Relaxed structures from a DFT study of Y on B's site at the coherent twin boundary on (111) in BP (F-43m); a rotation twin

They can include metastable forms, forms that only their symmetry keeps from distorting, and reference structures, such as a clean host or a free molecule. Many lattices were held, and may come from another functional. Learned potentials proposed many of the starting structures, and made any amorphous part.

A periodic cell with the fault and a point defect at one site (167 B, 168 P and 1 Y atoms), relaxed in r2SCAN:
336
Lattice="9.6139 -5.5506 0 0 11.1011 0 0 0 36.678" pbc="T T T"
P 7.983 -2.788 1.904
P 3.183 -0.01 1.91
P 6.387 -0.014 1.915
P 9.593 -0.036 1.886
P 1.583 2.761 1.91
P 4.783 2.761 1.916
P 7.988 2.755 1.904
P 3.182 5.537 1.915
P 6.38 5.54 1.904
P 9.595 5.539 1.915
P 1.578 8.307 1.904
P 4.766 8.325 1.886
B 9.591 1.799 2.515
B 6.354 7.406 2.515
B 9.593 -3.709 2.563
B 4.781 -0.934 2.566
B 7.99 -0.943 2.562
B 3.181 1.836 2.572
B 6.386 1.836 2.568
B 1.582 4.607 2.566
B 4.783 4.611 2.568
B 7.987 4.611 2.556
B 3.178 7.39 2.562
B 1.585 10.161 2.563
P 9.595 -3.707 4.524
P 4.781 -0.93 4.533
P 7.989 -0.943 4.529
P 3.169 1.829 4.539
P 6.384 1.833 4.531
P 9.593 1.79 4.451
P 1.586 4.605 4.533
P 4.78 4.611 4.532
P 7.989 4.612 4.514
P 3.179 7.39 4.529
P 6.348 7.411 4.451
P 1.587 10.162 4.524
B 9.605 3.623 5.058
B 7.941 6.506 5.058
B 6.381 -1.853 5.183
B 9.595 -1.861 5.195
B 1.568 0.904 5.215
B 4.778 0.918 5.197
B 7.989 0.904 5.175
B 3.185 3.677 5.197
B 6.392 3.69 5.173
B 1.586 6.451 5.183
B 4.778 6.466 5.175
B 3.186 9.239 5.195
P 7.658 -4.319 6.923
P 0.089 8.788 6.922
P 6.402 3.695 7.131
P 6.36 -1.794 7.166
P 1.534 0.884 7.193
P 4.78 0.932 7.167
P 7.975 0.871 7.151
P 0 3.697 7.167
P 3.198 3.671 7.167
P 1.627 6.404 7.166
P 4.743 6.47 7.151
P 3.202 9.25 7.167
B 7.959 -2.658 7.823
B 3.177 0.009 7.832
B 6.359 0.016 7.819
B 9.609 -0.011 7.821
B 1.598 2.745 7.832
B 8.003 2.683 7.78
B 4.803 2.772 7.824
B 3.195 5.497 7.819
B 6.327 5.587 7.78
B 1.678 8.22 7.823
B 4.796 8.326 7.821
Y 8.901 5.137 8.199
P 4.825 -2.753 9.814
P 8.029 -2.755 9.82
P 3.243 0.019 9.83
P 6.431 0.016 9.815
P 1.639 2.798 9.83
P 4.824 2.784 9.814
P 8.042 2.775 9.815
P 0.028 5.554 9.814
P 3.23 5.56 9.815
P 6.425 5.576 9.815
P 1.63 8.33 9.82
P 0.151 0.086 10.408
B 3.227 -1.833 10.486
B 6.43 -1.834 10.487
B 4.842 0.938 10.491
B 8.049 0.925 10.483
B 0.027 3.71 10.486
B 3.234 3.722 10.491
B 6.429 3.711 10.464
B 1.627 6.484 10.487
B 4.826 6.507 10.483
B 8.024 -4.58 10.566
B 1.767 1.019 10.621
B 0.047 9.238 10.566
P 6.438 3.716 12.442
P 8.007 -4.589 12.503
P 3.231 -1.836 12.452
P 6.431 -1.833 12.454
P 4.84 0.944 12.46
P 8.043 0.937 12.453
P 1.701 0.981 12.542
P 0.026 3.715 12.451
P 3.239 3.718 12.46
P 1.628 6.485 12.454
P 4.833 6.496 12.453
P 0.03 9.228 12.503
B 6.416 -3.672 13.141
B 1.641 -0.908 13.124
B 4.833 -0.908 13.106
B 8.036 -0.913 13.104
B 0.035 1.874 13.124
B 6.442 1.865 13.101
B 1.631 4.638 13.106
B 4.837 4.645 13.101
B 8.034 4.638 13.112
B 0.029 7.391 13.141
B 3.228 7.414 13.104
B 3.276 1.891 13.175
P 6.423 -3.678 15.089
P 1.633 -0.912 15.08
P 4.831 -0.91 15.071
P 8.036 -0.912 15.069
P 0.027 1.869 15.08
P 3.254 1.878 15.109
P 6.438 1.867 15.069
P 1.628 4.638 15.07
P 4.836 4.642 15.069
P 8.035 4.638 15.073
P 0.026 7.4 15.089
P 3.229 7.415 15.069
B 4.824 -2.757 15.734
B 8.034 -2.759 15.728
B 0.025 0.014 15.723
B 3.234 0.017 15.733
B 6.434 0.014 15.72
B 1.632 2.792 15.733
B 4.847 2.798 15.744
B 8.038 2.786 15.727
B 0.025 5.555 15.734
B 3.23 5.564 15.72
B 6.433 5.567 15.727
B 1.628 8.336 15.728
P 4.823 -2.761 17.689
P 8.032 -2.762 17.687
P 0.021 0.012 17.684
P 3.228 0.012 17.689
P 6.43 0.013 17.682
P 1.624 2.789 17.689
P 4.837 2.793 17.695
P 8.033 2.787 17.686
P 0.021 5.557 17.689
P 3.226 5.562 17.682
P 6.43 5.563 17.686
P 1.624 8.336 17.687
B 8.032 -4.613 18.336
B 3.223 -1.838 18.342
B 6.428 -1.838 18.336
B 1.623 0.937 18.336
B 4.83 0.938 18.338
B 8.032 0.935 18.336
B 0.02 3.71 18.342
B 3.227 3.713 18.338
B 6.434 3.714 18.345
B 1.623 6.485 18.336
B 4.826 6.488 18.336
B 0.021 9.262 18.336
P 8.028 -4.616 20.295
P 3.22 -1.84 20.298
P 6.425 -1.84 20.295
P 1.619 0.934 20.295
P 4.825 0.935 20.296
P 8.028 0.934 20.295
P 0.016 3.709 20.298
P 3.222 3.711 20.296
P 6.429 3.711 20.299
P 1.619 6.484 20.295
P 4.823 6.485 20.295
P 0.017 9.261 20.295
B 6.425 -3.691 20.945
B 1.618 -0.916 20.948
B 4.822 -0.916 20.947
B 8.027 -0.916 20.947
B 0.016 1.858 20.947
B 3.221 1.859 20.946
B 6.426 1.859 20.947
B 1.618 4.634 20.947
B 4.823 4.635 20.947
B 8.029 4.635 20.948
B 0.016 7.409 20.945
B 3.22 7.409 20.947
P 6.421 -3.694 22.904
P 1.614 -0.918 22.905
P 4.819 -0.919 22.905
P 8.023 -0.919 22.905
P 0.012 1.856 22.905
P 3.216 1.857 22.904
P 6.421 1.857 22.905
P 1.614 4.632 22.905
P 4.819 4.632 22.905
P 8.024 4.633 22.906
P 0.012 7.407 22.904
P 3.216 7.407 22.905
B 4.818 -2.77 23.555
B 8.022 -2.769 23.555
B 0.011 0.006 23.557
B 3.215 0.006 23.555
B 6.42 0.006 23.556
B 1.613 2.781 23.555
B 4.818 2.781 23.555
B 8.023 2.781 23.556
B 0.011 5.557 23.555
B 3.215 5.556 23.556
B 6.42 5.557 23.555
B 1.613 8.332 23.555
P 4.813 -2.772 25.512
P 8.018 -2.772 25.512
P 0.007 0.003 25.513
P 3.211 0.003 25.512
P 6.416 0.003 25.512
P 1.609 2.778 25.512
P 4.813 2.778 25.512
P 8.018 2.778 25.512
P 0.006 5.554 25.512
P 3.211 5.554 25.512
P 6.416 5.554 25.512
P 1.609 8.329 25.512
B 8.017 -4.623 26.165
B 3.21 -1.848 26.165
B 6.415 -1.848 26.164
B 1.608 0.928 26.165
B 4.812 0.928 26.165
B 8.017 0.928 26.165
B 0.005 3.703 26.164
B 3.21 3.703 26.164
B 6.415 3.703 26.165
B 1.608 6.478 26.165
B 4.812 6.478 26.164
B 0.005 9.253 26.165
P 8.011 -4.626 28.146
P 6.409 -1.851 28.146
P 1.602 0.924 28.146
P 4.806 0.924 28.146
P 8.011 0.924 28.146
P 0 3.7 28.146
P 3.204 3.7 28.146
P 6.409 3.7 28.146
P 1.602 6.475 28.146
P 4.807 6.475 28.146
P -0.001 9.25 28.146
P 3.204 9.25 28.146
B 8.01 -2.777 28.802
B 3.203 -0.001 28.802
B 6.408 -0.001 28.802
B 9.613 -0.001 28.802
B 1.601 2.774 28.802
B 4.805 2.774 28.802
B 8.01 2.774 28.802
B 3.204 5.549 28.802
B 6.408 5.549 28.802
B 9.612 5.549 28.801
B 1.601 8.324 28.802
B 4.806 8.325 28.802
P 8.005 -2.78 30.757
P 3.198 -0.004 30.757
P 6.403 -0.004 30.757
P 9.607 -0.004 30.757
P 1.596 2.771 30.757
P 4.8 2.771 30.757
P 8.005 2.771 30.758
P 3.198 5.546 30.757
P 6.403 5.546 30.757
P 9.607 5.546 30.756
P 1.596 8.322 30.757
P 4.801 8.322 30.757
B 9.606 -3.707 31.406
B 4.799 -0.929 31.407
B 8.004 -0.93 31.407
B 3.197 1.846 31.409
B 6.402 1.845 31.408
B 9.607 1.845 31.409
B 1.595 4.62 31.407
B 4.799 4.621 31.408
B 8.004 4.62 31.408
B 3.197 7.396 31.407
B 6.402 7.396 31.409
B 1.594 10.172 31.407
P 9.601 -3.711 33.363
P 4.794 -0.932 33.365
P 7.999 -0.934 33.365
P 3.192 1.842 33.367
P 6.397 1.842 33.366
P 9.601 1.842 33.367
P 1.59 4.616 33.365
P 4.794 4.618 33.366
P 7.998 4.617 33.367
P 3.191 7.393 33.365
P 6.396 7.393 33.367
P 1.588 10.169 33.364
B 6.395 -1.857 34.016
B 9.601 -1.863 34.012
B 1.589 0.917 34.018
B 4.794 0.917 34.019
B 7.998 0.916 34.017
B 3.192 3.692 34.019
B 6.395 3.692 34.017
B 9.6 3.692 34.018
B 1.59 6.466 34.017
B 4.792 6.468 34.017
B 7.998 6.467 34.018
B 3.188 9.245 34.012
P 6.389 -1.86 35.974
P 9.597 -1.868 35.966
P 1.585 0.914 35.977
P 4.79 0.915 35.978
P 7.994 0.911 35.975
P 3.187 3.689 35.978
P 6.389 3.689 35.975
P 9.595 3.69 35.978
P 1.584 6.462 35.975
P 4.786 6.467 35.975
P 7.993 6.464 35.978
P 3.181 9.244 35.966
B 7.993 -2.786 36.624
B 3.187 -0.01 36.628
B 6.391 -0.011 36.631
B 9.596 -0.025 36.613
B 1.585 2.764 36.628
B 4.788 2.764 36.632
B 7.99 2.763 36.625
B 3.186 5.539 36.631
B 6.388 5.538 36.625
B 9.596 5.54 36.631
B 1.584 8.314 36.624
B 4.777 8.322 36.613

A periodic cell with the fault and a point defect at one site (167 B, 168 P and 1 Y atoms), relaxed in r2SCAN:
336
Lattice="9.6139 -5.5506 0 0 11.1011 0 0 0 36.678" pbc="T T T"
P 4.793 -2.768 1.918
P 8.006 -2.776 1.937
P 3.205 0.004 1.937
P 6.408 0 1.935
P 1.606 2.774 1.937
P 4.819 2.783 1.918
P 8.013 2.771 1.937
P -0.001 5.535 1.918
P 3.203 5.55 1.935
P 6.406 5.555 1.937
P 9.613 5.55 1.947
P 1.598 8.322 1.937
B 6.385 -3.687 2.564
B 1.597 -0.923 2.601
B 4.803 -0.923 2.588
B 8.01 -0.929 2.588
B -0.001 1.845 2.601
B 3.227 1.863 2.564
B 6.412 1.851 2.588
B 1.602 4.621 2.589
B 4.809 4.627 2.588
B 8.015 4.627 2.601
B -0.001 7.374 2.564
B 3.201 7.402 2.588
P 6.367 -3.677 4.511
P 3.245 1.873 4.511
P 0 7.352 4.511
P 4.808 -0.919 4.552
P 8.005 -0.928 4.552
P 6.413 1.845 4.552
P -0.001 1.873 4.576
P 1.608 4.622 4.552
P 4.805 4.631 4.552
P 7.99 4.612 4.577
P 3.199 7.395 4.552
P 1.623 10.162 4.576
B 6.4 -1.839 5.211
B 4.821 0.926 5.211
B 8.006 0.91 5.211
B 1.69 0.974 5.177
B 0 3.716 5.221
B 3.213 3.711 5.211
B 6.394 3.691 5.221
B 1.608 6.461 5.211
B 4.792 6.477 5.211
B 7.923 6.525 5.178
B -0.001 9.148 5.178
B 3.219 9.241 5.221
Y 0 0 6.965
P 2.085 1.203 7.096
P 7.529 6.752 7.097
P -0.001 8.694 7.097
P 6.367 -1.79 7.184
P 4.879 0.93 7.184
P 7.98 0.857 7.184
P -0.001 3.708 7.181
P 6.401 3.695 7.181
P 3.245 3.759 7.184
P 1.634 6.408 7.184
P 4.733 6.481 7.184
P 3.211 9.245 7.181
B 4.804 -2.775 7.838
B 6.409 -0.001 7.84
B 4.809 2.775 7.838
B 0 5.546 7.838
B 3.205 5.55 7.84
B 7.955 -2.656 7.857
B 3.337 -0.013 7.858
B 7.934 2.665 7.858
B 1.658 2.894 7.858
B 6.277 5.538 7.857
B 1.678 8.215 7.857
P 4.808 -2.777 9.825
P 8.003 -2.77 9.829
P 0.001 -0.002 9.773
P 3.216 0.003 9.829
P 6.41 -0.001 9.824
P 1.613 2.78 9.83
P 4.808 2.774 9.826
P 8.011 2.762 9.83
P 0.001 5.549 9.826
P 3.206 5.549 9.824
P 6.4 5.555 9.829
P 1.604 8.312 9.829
B 8.021 -4.631 10.466
B 3.208 -1.853 10.479
B 6.407 -1.848 10.488
B 1.596 0.919 10.466
B 4.812 0.925 10.488
B 8.012 0.92 10.488
B 0.001 3.701 10.479
B 3.209 3.702 10.489
B 6.408 3.698 10.479
B 1.605 6.47 10.488
B 4.804 6.476 10.488
B 0.001 9.258 10.466
P 8.009 -4.624 12.428
P 3.206 -1.851 12.439
P 6.408 -1.851 12.445
P 1.608 0.926 12.428
P 4.812 0.926 12.445
P 8.015 0.921 12.445
P 0.002 3.698 12.439
P 3.21 3.699 12.445
P 6.412 3.7 12.439
P 1.604 6.471 12.445
P 4.807 6.477 12.445
P 0.002 9.245 12.428
B 6.411 -3.701 13.095
B 1.602 -0.925 13.085
B 4.808 -0.926 13.095
B 8.014 -0.928 13.095
B 0.002 1.846 13.085
B 3.207 1.849 13.096
B 6.413 1.85 13.095
B 1.605 4.622 13.095
B 4.81 4.625 13.095
B 8.016 4.626 13.085
B 0.003 7.399 13.095
B 3.205 7.4 13.095
P 1.604 -0.925 15.049
P 0.003 1.848 15.049
P 8.015 4.625 15.049
P 6.411 -3.701 15.055
P 4.809 -0.926 15.055
P 8.015 -0.928 15.055
P 3.209 1.849 15.055
P 6.413 1.849 15.055
P 1.605 4.623 15.055
P 4.811 4.624 15.056
P 0.003 7.399 15.055
P 3.207 7.4 15.055
B 4.809 -2.776 15.709
B 8.015 -2.778 15.707
B 0.003 -0.001 15.704
B 3.206 -0.001 15.707
B 6.412 -0.002 15.707
B 1.605 2.773 15.707
B 4.811 2.774 15.709
B 8.015 2.775 15.707
B 0.003 5.549 15.709
B 3.208 5.55 15.707
B 6.414 5.55 15.707
B 1.605 8.326 15.707
P 4.81 -2.776 17.669
P 8.015 -2.777 17.668
P 0.003 -0.001 17.667
P 3.207 -0.001 17.668
P 6.413 -0.001 17.668
P 1.605 2.774 17.668
P 4.811 2.774 17.669
P 8.015 2.775 17.668
P 0.004 5.549 17.669
P 3.208 5.55 17.668
P 6.413 5.549 17.668
P 1.605 8.326 17.668
B 8.015 -4.626 18.322
B 3.208 -1.851 18.322
B 6.413 -1.851 18.322
B 1.605 0.924 18.322
B 4.81 0.924 18.322
B 8.015 0.925 18.322
B 0.004 3.699 18.322
B 3.208 3.699 18.322
B 6.413 3.7 18.322
B 1.606 6.476 18.322
B 4.81 6.475 18.322
B 0.003 9.251 18.322
P 8.015 -4.626 20.283
P 3.208 -1.85 20.283
P 6.413 -1.85 20.283
P 1.605 0.925 20.283
P 4.81 0.925 20.283
P 8.015 0.925 20.283
P 0.003 3.7 20.283
P 3.208 3.7 20.283
P 6.413 3.7 20.283
P 1.606 6.476 20.283
P 4.81 6.475 20.283
P 0.003 9.251 20.283
B 6.412 -3.7 20.936
B 1.605 -0.925 20.937
B 4.81 -0.925 20.936
B 8.015 -0.925 20.936
B 0.003 1.85 20.937
B 3.208 1.85 20.936
B 6.412 1.85 20.936
B 1.605 4.626 20.936
B 4.81 4.625 20.936
B 8.015 4.625 20.937
B 0.003 7.401 20.936
B 3.208 7.401 20.936
P 6.412 -3.7 22.897
P 1.605 -0.925 22.898
P 4.81 -0.924 22.897
P 8.014 -0.924 22.897
P 0.002 1.851 22.897
P 3.207 1.851 22.897
P 6.412 1.851 22.897
P 1.605 4.626 22.897
P 4.809 4.626 22.897
P 8.014 4.626 22.897
P 0.003 7.401 22.897
P 3.207 7.401 22.897
B 4.809 -2.775 23.551
B 8.014 -2.775 23.551
B 0.002 0.001 23.551
B 3.207 0.001 23.551
B 6.412 0.001 23.551
B 1.604 2.776 23.551
B 4.809 2.776 23.551
B 8.014 2.776 23.551
B 0.002 5.551 23.551
B 3.207 5.551 23.551
B 6.411 5.551 23.551
B 1.605 8.326 23.551
P 4.809 -2.774 25.51
P 8.013 -2.774 25.511
P 0.002 0.001 25.511
P 3.207 0.001 25.511
P 6.411 0.001 25.511
P 1.604 2.776 25.511
P 4.809 2.777 25.511
P 8.013 2.777 25.511
P 0.002 5.552 25.511
P 3.206 5.552 25.511
P 6.411 5.552 25.511
P 1.604 8.327 25.511
B 8.013 -4.624 26.165
B 3.206 -1.849 26.166
B 6.411 -1.849 26.165
B 1.604 0.926 26.165
B 4.808 0.926 26.166
B 8.013 0.926 26.166
B 0.001 3.701 26.166
B 3.206 3.701 26.166
B 6.411 3.702 26.166
B 1.604 6.477 26.166
B 4.808 6.477 26.165
B 0.001 9.252 26.165
P 8.012 -4.624 28.149
P 6.41 -1.848 28.15
P 1.603 0.927 28.15
P 8.012 0.927 28.15
P 3.205 3.702 28.15
P 4.807 6.477 28.15
P 0 9.252 28.15
P 3.205 -1.849 28.15
P 4.807 0.927 28.15
P 0 3.702 28.15
P 6.41 3.702 28.15
P 1.603 6.477 28.15
B 4.807 -2.774 28.809
B 8.012 -2.774 28.809
B 0 0.002 28.807
B 3.205 0.002 28.809
B 6.41 0.002 28.808
B 1.603 2.777 28.809
B 4.807 2.777 28.809
B 8.012 2.777 28.809
B 0 5.552 28.809
B 3.205 5.552 28.808
B 6.409 5.552 28.809
B 1.603 8.327 28.809
P 4.807 -2.774 30.767
P 8.011 -2.774 30.767
P 0 0.002 30.765
P 3.204 0.002 30.767
P 6.409 0.002 30.767
P 1.602 2.777 30.767
P 4.806 2.777 30.767
P 8.011 2.777 30.767
P 0 5.552 30.767
P 3.204 5.552 30.767
P 6.409 5.552 30.767
P 1.602 8.327 30.767
B 6.409 -3.699 31.421
B 1.601 -0.923 31.419
B 4.807 -0.923 31.42
B 8.011 -0.923 31.42
B -0.001 1.851 31.419
B 3.204 1.851 31.421
B 6.409 1.852 31.42
B 1.602 4.627 31.42
B 4.806 4.627 31.42
B 8.012 4.628 31.419
B 0 7.403 31.421
B 3.204 7.402 31.42
P 6.409 -3.699 33.382
P 1.6 -0.923 33.379
P 4.806 -0.924 33.381
P 8.011 -0.924 33.381
P -0.001 1.85 33.38
P 3.203 1.851 33.382
P 6.408 1.852 33.381
P 1.601 4.627 33.381
P 4.806 4.627 33.381
P 8.012 4.627 33.38
P -0.001 7.403 33.382
P 3.204 7.402 33.381
B 8.011 -4.625 34.036
B 9.613 -1.852 34.031
B 3.202 -1.848 34.031
B 6.409 -1.849 34.036
B 1.6 0.925 34.036
B 4.806 0.926 34.036
B 8.01 0.927 34.035
B 3.203 3.701 34.036
B 6.411 3.703 34.031
B 1.602 6.477 34.036
B 4.806 6.476 34.036
B -0.001 9.253 34.036
P 8.011 -4.625 35.999
P 9.613 -1.854 35.99
P 3.2 -1.848 35.99
P 6.408 -1.849 35.997
P 1.6 0.925 35.999
P 4.806 0.926 35.997
P 8.011 0.925 35.997
P 3.204 3.701 35.997
P 6.411 3.703 35.99
P 1.601 6.476 35.997
P 4.805 6.476 35.997
P -0.001 9.253 35.999
B 4.799 -2.771 36.641
B 9.613 -0.008 36.641
B 4.813 2.78 36.641
B 9.613 -5.55 36.658
B 8.013 -2.776 36.651
B 3.202 -0.001 36.651
B 6.408 0.001 36.651
B 1.599 2.774 36.651
B 8.011 2.778 36.651
B 6.41 5.55 36.651
B 3.204 5.551 36.651
B 1.601 8.328 36.651

A periodic cell with the fault and a point defect at one site (167 B, 168 P and 1 Y atoms), relaxed in r2SCAN:
336
Lattice="9.6139 -5.5506 0 0 11.1011 0 0 0 36.678" pbc="T T T"
P 8.015 -2.778 1.931
P 0.002 -0.001 1.93
P 3.208 -0.002 1.931
P 6.414 -0.001 1.925
P 1.604 2.773 1.93
P 4.811 2.773 1.928
P 8.018 2.775 1.923
P 0.002 5.547 1.927
P 3.208 5.544 1.923
P 6.412 5.549 1.927
P 1.606 8.323 1.927
P 4.81 8.322 1.925
B 6.411 -3.701 2.581
B 1.604 -0.926 2.583
B 4.813 -0.928 2.578
B 8.014 -0.927 2.582
B 0.004 1.847 2.587
B 3.206 1.848 2.584
B 6.419 1.851 2.573
B 1.605 4.623 2.582
B 4.812 4.623 2.579
B 8.014 4.624 2.581
B 0.005 7.397 2.578
B 3.208 7.392 2.572
P 6.409 -3.7 4.541
P 4.815 -0.93 4.536
P 8.012 -0.926 4.543
P 3.213 1.852 4.547
P 6.425 1.854 4.528
P 1.604 4.624 4.544
P 4.814 4.623 4.538
P 8.013 4.624 4.542
P 0.005 7.394 4.536
P 3.209 7.385 4.528
P 1.604 10.167 4.546
P 0 1.85 4.552
B 6.413 -1.852 5.206
B 9.613 -1.848 5.199
B 1.608 0.92 5.203
B 4.829 0.931 5.168
B 8.019 0.924 5.193
B 3.212 3.706 5.194
B 6.414 3.699 5.2
B 9.612 3.69 5.191
B 1.606 6.473 5.199
B 4.811 6.47 5.193
B 8.007 6.476 5.195
B 3.211 9.229 5.167
P 4.852 0.939 7.112
P 9.6 3.681 7.146
P 3.217 9.206 7.111
P 6.412 -1.851 7.175
P 9.607 -1.838 7.157
P 1.607 0.923 7.18
P 8.024 0.924 7.155
P 3.213 3.719 7.151
P 6.412 3.699 7.166
P 1.605 6.475 7.165
P 4.812 6.465 7.155
P 7.993 6.478 7.152
B 3.287 -0.046 7.721
B 8.016 -2.777 7.827
B 6.437 0.006 7.828
B 1.607 2.838 7.818
B 4.803 2.779 7.811
B 8.005 2.761 7.828
B 6.399 5.547 7.83
B 9.555 5.513 7.808
B 0.001 5.561 7.829
B 3.212 5.563 7.828
B 1.598 8.33 7.808
B 4.816 8.3 7.827
P 4.029 -0.467 9.454
P 9.203 5.363 9.721
P 8.003 -2.767 9.814
P 6.485 0.013 9.828
P 9.589 0.058 9.822
P 7.975 2.729 9.822
P 4.794 2.788 9.798
P 1.576 3.156 9.751
P 6.338 5.548 9.824
P 3.22 5.606 9.821
P 1.589 8.336 9.795
P 4.835 8.256 9.827
Y 1.892 0.692 9.953
B 6.416 -1.851 10.482
B 9.548 -1.76 10.491
B 4.89 0.949 10.48
B 8.026 0.935 10.495
B 9.554 3.63 10.482
B 6.398 3.699 10.475
B 3.237 3.789 10.482
B 1.598 6.489 10.475
B 4.796 6.46 10.495
B 7.885 6.497 10.493
B 3.232 9.174 10.478
P 3.199 -1.84 12.44
P 6.409 -1.848 12.442
P 9.6 -1.834 12.447
P 4.797 0.929 12.439
P 8.007 0.933 12.449
P 3.201 3.715 12.445
P 6.395 3.703 12.439
P 9.601 3.701 12.446
P 1.594 6.49 12.439
P 4.798 6.478 12.45
P 7.991 6.483 12.447
P 1.588 0.936 12.561
B 9.586 -3.683 13.114
B 4.803 -0.921 13.089
B 8.003 -0.915 13.106
B 3.207 1.866 13.124
B 6.4 1.855 13.096
B 9.605 1.857 13.106
B 1.594 4.638 13.092
B 4.799 4.632 13.106
B 7.998 4.629 13.092
B 3.197 7.409 13.096
B 6.396 7.406 13.106
B 1.592 10.169 13.125
P 6.399 -3.693 15.067
P 9.591 -3.686 15.069
P 4.799 -0.919 15.056
P 8.002 -0.918 15.067
P 3.212 1.866 15.074
P 6.401 1.857 15.062
P 9.608 1.855 15.067
P 1.595 4.634 15.057
P 4.802 4.63 15.067
P 8.002 4.631 15.057
P 3.196 7.407 15.062
P 1.594 10.163 15.075
B 9.604 -5.545 15.711
B 4.797 -2.768 15.714
B 7.997 -2.765 15.729
B 3.197 0.006 15.712
B 6.4 0.007 15.714
B 9.606 0.005 15.716
B 1.594 2.783 15.711
B 4.807 2.785 15.731
B 8.004 2.781 15.713
B 3.198 5.556 15.713
B 6.402 5.557 15.716
B 1.595 8.323 15.731
P 9.606 -5.545 17.674
P 4.799 -2.768 17.676
P 8.001 -2.767 17.683
P 3.199 0.005 17.674
P 6.401 0.006 17.676
P 9.608 0.005 17.677
P 1.595 2.782 17.673
P 4.805 2.783 17.685
P 8.005 2.781 17.676
P 3.198 5.556 17.676
P 6.404 5.556 17.677
P 1.596 8.326 17.685
B 8.005 -4.62 18.331
B 3.198 -1.845 18.331
B 6.4 -1.843 18.333
B 9.607 -1.845 18.33
B 1.595 0.931 18.326
B 4.8 0.931 18.331
B 8.005 0.93 18.328
B 3.198 3.706 18.329
B 6.406 3.707 18.335
B 9.607 3.705 18.33
B 1.596 6.478 18.335
B 4.8 6.481 18.328
P 8.006 -4.621 20.291
P 3.199 -1.845 20.291
P 6.402 -1.845 20.292
P 9.608 -1.846 20.291
P 1.597 0.93 20.288
P 4.801 0.929 20.291
P 8.006 0.93 20.289
P 3.199 3.705 20.29
P 6.406 3.706 20.293
P 9.608 3.705 20.29
P 1.597 6.478 20.293
P 4.801 6.481 20.289
B 6.403 -3.696 20.943
B 9.609 -3.696 20.943
B 1.597 -0.92 20.942
B 4.801 -0.92 20.945
B 8.006 -0.921 20.943
B 3.199 1.855 20.942
B 6.404 1.855 20.943
B 9.608 1.854 20.943
B 1.597 4.629 20.945
B 4.802 4.63 20.943
B 8.007 4.63 20.945
B 3.199 7.405 20.943
P 6.405 -3.697 22.903
P 9.61 -3.697 22.903
P 1.598 -0.921 22.903
P 4.802 -0.921 22.904
P 8.007 -0.921 22.903
P 3.2 1.854 22.903
P 6.405 1.854 22.903
P 9.609 1.854 22.903
P 1.598 4.629 22.904
P 4.802 4.629 22.903
P 8.008 4.629 22.904
P 3.2 7.404 22.903
B 9.61 -5.547 23.556
B 4.802 -2.772 23.556
B 8.007 -2.772 23.555
B 3.2 0.004 23.556
B 6.405 0.003 23.556
B 9.609 0.003 23.556
B 1.598 2.778 23.556
B 4.802 2.779 23.555
B 8.007 2.779 23.556
B 3.2 5.554 23.556
B 6.405 5.554 23.556
B 1.598 8.329 23.555
P 9.611 -5.548 25.515
P 4.804 -2.773 25.515
P 8.008 -2.773 25.515
P 3.201 0.003 25.515
P 6.406 0.003 25.515
P 9.61 0.003 25.515
P 1.599 2.778 25.515
P 4.804 2.778 25.515
P 8.008 2.778 25.515
P 3.201 5.553 25.515
P 6.406 5.553 25.515
P 1.599 8.329 25.515
B 8.008 -4.623 26.169
B 3.201 -1.848 26.169
B 6.406 -1.848 26.169
B 9.611 -1.848 26.169
B 1.599 0.928 26.169
B 4.804 0.928 26.169
B 8.008 0.928 26.169
B 3.201 3.703 26.169
B 6.406 3.703 26.169
B 9.611 3.703 26.169
B 1.599 6.478 26.169
B 4.804 6.478 26.169
P 8.01 -4.624 28.152
P 3.203 -1.849 28.152
P 6.407 -1.849 28.153
P 9.612 -1.849 28.152
P 1.6 0.926 28.152
P 4.805 0.927 28.152
P 8.01 0.927 28.152
P 3.203 3.702 28.152
P 6.407 3.702 28.152
P 9.612 3.702 28.152
P 1.6 6.477 28.152
P 4.805 6.477 28.152
B 9.612 -5.549 28.81
B 4.805 -2.774 28.81
B 8.01 -2.774 28.81
B 3.203 0.001 28.81
B 6.408 0.001 28.81
B 9.612 0.001 28.81
B 1.601 2.777 28.81
B 4.805 2.777 28.81
B 8.01 2.777 28.81
B 3.203 5.552 28.81
B 6.408 5.552 28.81
B 1.601 8.327 28.81
P 4.806 -2.775 30.768
P 8.011 -2.775 30.767
P -0.001 0 30.767
P 3.204 0 30.767
P 6.409 0 30.768
P 1.602 2.776 30.767
P 4.806 2.776 30.767
P 8.011 2.776 30.767
P -0.001 5.551 30.767
P 3.204 5.551 30.767
P 6.409 5.551 30.767
P 1.602 8.326 30.767
B 6.409 -3.7 31.42
B 1.602 -0.925 31.42
B 4.807 -0.925 31.42
B 8.011 -0.925 31.42
B 0 1.85 31.42
B 3.204 1.85 31.42
B 6.409 1.851 31.42
B 1.602 4.626 31.42
B 4.807 4.626 31.42
B 8.011 4.626 31.42
B 0 7.401 31.42
B 3.204 7.401 31.42
P 6.41 -3.701 33.38
P 1.603 -0.925 33.379
P 4.808 -0.926 33.38
P 8.012 -0.926 33.38
P 0.001 1.85 33.38
P 3.205 1.849 33.379
P 6.41 1.85 33.38
P 1.603 4.625 33.38
P 4.807 4.625 33.38
P 8.012 4.625 33.38
P 0.001 7.401 33.38
P 3.205 7.4 33.38
B 8.013 -4.626 34.033
B 3.206 -1.85 34.033
B 6.411 -1.851 34.033
B 1.603 0.924 34.033
B 4.808 0.924 34.033
B 8.013 0.925 34.032
B 0.001 3.699 34.033
B 3.205 3.699 34.032
B 6.41 3.7 34.033
B 1.603 6.475 34.033
B 4.808 6.475 34.032
B 0.002 9.251 34.032
P 8.014 -4.627 35.993
P 3.207 -1.851 35.993
P 6.412 -1.852 35.993
P 1.604 0.924 35.994
P 4.809 0.923 35.993
P 8.014 0.924 35.992
P 0.002 3.699 35.993
P 3.206 3.698 35.992
P 6.411 3.699 35.993
P 1.604 6.474 35.993
P 4.809 6.474 35.992
P 0.003 9.251 35.991
B 4.809 -2.777 36.644
B 8.015 -2.777 36.647
B 0.002 -0.001 36.647
B 3.207 -0.001 36.647
B 6.412 -0.001 36.644
B 1.604 2.773 36.647
B 4.808 2.773 36.645
B 8.016 2.775 36.643
B 0.002 5.548 36.645
B 3.207 5.547 36.643
B 6.412 5.55 36.645
B 1.605 8.325 36.645
